We ran rev-vdW-DF2 on interstitial oxygen beneath the stepped Ir(211) surface (the most weakly bound atom of an adsorbed layer of 9.6 O atoms/nm² (7 per cell), with the others left on the surface, most stable site up to 2.15 Å deep) (remark: this method missed its lab check on pure metals; metastable, as a structure with another adatom moved lies lower) and found that its energy relative to the O adatom is 1.80 eV.
When thermal ALD of Mo on Mo(110) using MoO₂F₂ and CH₃CH(CH₃)OH (doses: 10 Pa for 2 s then 100 Pa for 10 s, with 5 s purges) is calculated with a mean-field microkinetic model on optB88-vdW//rev-vdW-DF2 (worse than guessing on published processes) (remark: this model missed its lab check; saturation is unsure, as dense layers rebuild the surface; no growth of Mo, with solid MoO2 favoured; that may be false, as this functional puts deposition too far uphill), the net growth per cycle (GPC) of Mo at 300 °C is 0.00 atoms/nm² and the net growth per cycle (GPC) of Mo at 400 °C is 0.00 atoms/nm².
We ran optB88-vdW//rev-vdW-DF2 on the decomposition of adsorbed Ta(CH₃)₃Cl₂ to adsorbed Ta(CH₂)(CH₃)₂Cl₂ and adsorbed H on the nitrogen-terminated (101̄1) face of ε-TaN (remark: this method puts whole depositions too far uphill) and found that its ΔEr (each adsorbed species calculated separately) is -1.21 eV.
When the [Co(NH₃)₃(OH)(H₂O)₂]2+ cation in aqueous media (octahedral, singlet) is calculated with B3LYP-D4/C-PCM with 12 explicit outer waters, the mean Co–N(ammine) distance is 1.948 Å, the average Co–O(hydroxide) bond length is 1.920 Å, the average Co–OH₂ bond length is 1.978 Å, the number of H-bonds donated to outer-shell waters is 10 and the count of accepted hydrogen bonds from outer-sphere water is 3.
When near-interface N vacancy in Al₂O₃/GaN(0001) (3.5 Å into the GaN from interface 2, the N face, (000-1), of GaN against Al2O3, at a site bonded to 4 Ga) is calculated with r2SCAN (remark: one site in one model; a metastable level in HSE06; not converged with the cell's size; the same calculation in HSE06 missed its lab check), the trap energy ET − EV for the +3/+2 transition, with respect to the GaN valence band is 0.13 eV.
When Nb₃Ga₂ [#127] (r2SCAN structure) is calculated with HSE06 + Boltzmann transport with a constant relaxation time (remark: the same calculation in r2SCAN missed its lab check on Hall coefficients for a constant mean free path; so anisotropic that a polycrystal's value can lie far from the mean), the low-field Hall coefficient R0 for H ∥ a at T = 295 K is 3.97 ×10⁻¹⁰ m³/C, the low-field ordinary Hall coefficient RH at 295 K for B ∥ c is -0.697 ×10⁻¹⁰ m³/C and the ordinary RH at 295 K (low-field limit, directional average, negative if electron-like) is 2.41 ×10⁻¹⁰ m³/C.
When the initial uptake of HfCl4 after the inhibitor acetic acid (100 Pa; a layer with a one-molecule gap in each cell wherever it stays) on H-terminated Si(100)-(2×1) (one H per dimer atom) vs. a-SiO₂ (4.1 OH/nm²) (precursor at 10 Pa) is calculated with transition-state theory on ωB97M-V//r2SCAN+rVV10 (no better than guessing on published processes) (remark: r2SCAN+rVV10 missed its lab check on sticking probabilities; first steps on ideal surfaces, not a film's selectivity; one patch of a glass that a learned potential made; the limits are for a further step that takes 1 s or no time; the slab has a lower form; this approach missed its lab check on selectivity; uptake on SiO2 may be too low), the lower bound on log10 of the uptake rate on hydrogen-terminated silicon relative to SiO₂ at 150 °C is -20.3, the lower bound on log10 of the uptake rate on hydrogen-terminated silicon relative to SiO₂ at 250 °C is -17.1, the log10 uptake rate ratio (H-terminated Si/SiO₂, 150 °C, upper bound) is -13.4 and the log10 uptake rate ratio (H-terminated Si/SiO₂, 250 °C, upper bound) is -11.5.
When sodium in an interstitial position in zinc-blende GeSi (ordered model, charge +1, no free-carrier scattering, 1e20 defects/cm³) is calculated with r2SCAN + T-matrix and Boltzmann transport (remark: this method missed its lab check on dopants that give free carriers; the real, disordered material conducts heat much less well), the phonon thermal conductivity at room temperature including only the defect's force-constant perturbation and not its mass is 87.9 W m⁻¹ K⁻¹.
We ran r2SCAN on Zn on Si's site in Si2N2O [Cmc21] (charge -2) and found that its atoms-in-molecules (AIM) charge of one oxygen atom 3.4 Å from the defect's center is -1.65 e and its atoms-in-molecules (AIM) charge of one nitrogen atom 3.6 Å from the defect's center is -2.33 e.
When an O atom (of a hydroxyl; neighbours Ga at 1.95 Å (which has 3 O), In at 2.14 Å (6 O); H at 1.008 Å; 1.01 Å from the defect) at interstitial H (charge -1; as a hydroxyl; nearest metals Ga at 2.4 Å, In at 2.5 Å, Ga at 2.8 Å, Ga at 2.9 Å and In at 3.0 Å) in amorphous In-Ga-Zn oxide (In:Ga:Zn = 1:2:1) is calculated with r2SCAN (remark: not checked against measurements; a learned potential made the glass; it may ionize in a larger cell; metals trap two of the electrons, and in HSE06 such forms are almost never as stable as charge +1; includes a lasting rearrangement of the glass; without the cell's charged background, about 0.2 eV higher per unit of positive charge; with the core hole its sign may differ), the initial-state contribution to the O 1s binding energy shift from the average over O atoms in the defect-free film is 0.41 eV and the initial-state ΔBE(O 1s) vs. the same atom without the defect is 1.05 eV.
We ran transition-state theory on HSE06-D3(BJ)//r2SCAN+rVV10 on the reaction O-[C8H11O2Si]* + MoO2Cl2 → O-MoOCl2(O[C8H11O2Si])* at a full inhibitor layer of trimethoxy(phenyl)silane (bound by SiPh(OMe)3 + H* → SiC8H11O2* + CH4O; 2.1 per nm²) on amorphous SiO₂ surface bearing 4.1 OH groups per nm² (1.45 nm² cell, gas at 10 Pa) (remark: not checked against measurements; one patch of a glass that a learned potential made; the slab has a lower form; with estimated vibrations) and found that its lg(k/s⁻¹) for the reaction starting from the adsorbed state, 400 °C is 2.2.
When carbon in an interstitial position in wurtzite aluminum nitride (charge +1, spin 1/2, about Cs symmetry, nucleus: Al with 4 N at 1.85 to 1.91 Å, 1.91 Å from the atom with the most spin) is calculated with r2SCAN on HSE06 geometries, the quadrupole coupling constant CQ(²⁷Al) is 16.1 MHz and the site spin magnetisation (Voronoi-cell integration) is 0.010 electrons.
We ran PBE0-D3(BJ) on the gas-phase reaction AlF3(AsH3) → AlF3 + AsH3 (remark: this method missed its lab check) and found that its ΔH_diss(298 K) of the bond is 72.0 kJ mol⁻¹ and its reaction entropy at 298 K and 1 bar is 131 J/(mol K).
We ran r2SCAN with HSE06 band edges on interstitial Li in alpha-quartz GeO2 [P3121] (in the growth that favours it most, with chemical potentials relative to the elements of -2.57 eV for Li) (remark: a lower state may be missing; not checked against measurements) and found that its formation energy E_f of the defect with charge +1 for a Fermi level at the top of the valence band is -3.49 eV and its formation energy with the Fermi level at midgap is -0.75 eV.
We ran rev-vdW-DF2 on an adatom of H on free-standing monolayer GaSe (remark: the same atoms are lower as another defect; one charge is never the lowest in HSE06 (negative U); such values missed their lab check) and found that its donor level (1+/0) above Ev is 1.33 eV, its donor level (1+/0) below Ec is 0.53 eV, its vacuum-referenced (+1/0) charge transition level is -4.69 eV, its acceptor level (0/1−) above Ev is 1.30 eV, its acceptor level (0/1−) below Ec is 0.57 eV and its vacuum-referenced (0/-1) charge transition level is -4.72 eV.
We ran r2SCAN on a Ga atom (bonded to 4 O; 2.38 Å from the defect) at an O vacancy holding two H (charge +2; as one H on metal and a hydroxyl; the missing O was bonded to 1 Ga and 2 Zn; nearest metals Ga at 2.1 Å, Zn at 2.2 Å, Zn at 2.5 Å, Zn at 3.3 Å and Ga at 3.9 Å) in a-InGaZnO₄ at a low density of 5.53 g/cm³ (remark: not checked against measurements; a learned potential made the glass; without the cell's charged background, about 0.2 eV higher per unit of positive charge; with the core hole its sign may differ) and found that its initial-state contribution to the Ga 1s binding energy shift from the average over Ga atoms in the defect-free film is 0.56 eV and its initial-state ΔBE(Ga 1s) vs. the same atom without the defect is 0.61 eV.